Calculated properties

When a defect pair of a Ca dopant on an Y site and a N dopant on an O site in cubic Y2O3 (charge +2, spin 1, on the Y site with 6 O at a mean 2.28 Å, about C1 symmetry, nucleus: Ca with 5 O at 2.22 to 2.39 Å and 1 N at 2.45 Å, part of the defect, 2.45 Å from the atom with the most spin) is calculated with r²SCAN on HSE06 geometries, the ⁴³Ca nuclear quadrupole coupling constant is -6.01 MHz and the net spin within the atom's Voronoi cell is 0.022 electrons.
We ran DFT-HSE06 on a defect pair of a C dopant on an O site and a Ca dopant on a Hf site in m-HfO2 (charge -1, spin 1/2, on the O site with 3 Hf at a mean 2.08 Å, about C1 symmetry, nucleus: Ca with 6 O at 2.20 to 2.41 Å, part of the defect, 2.93 Å from the atom with the most spin) and found that its ⁴³Ca nuclear quadrupole coupling constant is -3.91 MHz, its electric field gradient asymmetry parameter is 0.35 and its net spin within the atom's Voronoi cell is 0.000 electrons.
We ran PBEsol on HSE06 geometries on a defect pair of an Al dopant on a Ga site and a Ca dopant on a Ga site in β-Ga2O3 (charge +1, spin 1, on the Ga site with 6 O at a mean 2.00 Å and the Ga site with 6 O at a mean 2.00 Å, about C1 symmetry, nucleus: Ca with 6 O at 2.12 to 2.31 Å, part of the defect, 2.31 Å from the atom with the most spin) (remark: the sign means little, as η is near 1) and found that its ⁴³Ca nuclear quadrupole coupling constant is 3.53 MHz.
We ran DD-PBE0 on HSE06 geometries on a defect pair of a Ca dopant on an Al site and a Hf dopant on an Al site in alpha-Al2O3 (charge -1, spin 1/2, about C3 symmetry, nucleus: Ca with 6 O at 2.09 to 2.29 Å, part of the defect, 2.83 Å from the atom with the most spin) and found that its ⁴³Ca nuclear quadrupole coupling constant is -4.09 MHz and its net spin within the atom's Voronoi cell is 0.055 electrons.
When a defect pair of a Ca dopant on an Al site and a Hf dopant on an Al site in AlN (charge -1, spin 1/2, about C1 symmetry, nucleus: Ca with 4 N at 2.19 to 2.24 Å, part of the defect, 3.11 Å from the atom with the most spin) is calculated with r²SCAN on HSE06 geometries, the ⁴³Ca nuclear quadrupole coupling constant is 1.36 MHz and the net spin within the atom's Voronoi cell is 0.049 electrons.
When a defect pair of a Ca dopant on a Zr site and a F dopant on an O site in monoclinic ZrO2 (space group P2_1/c, monoclinic) (charge 0, spin 1/2, on the O site with 3 Zr at a mean 2.09 Å, about C1 symmetry, nucleus: Ca with 1 F at 2.23 Å and 6 O at 2.26 to 2.40 Å, part of the defect, 2.36 Å from the atom with the most spin) is calculated with r²SCAN on HSE06 geometries (remark: this charge is never the stable one; the sign means little, as η is near 1), the ⁴³Ca nuclear quadrupole coupling constant is 3.08 MHz.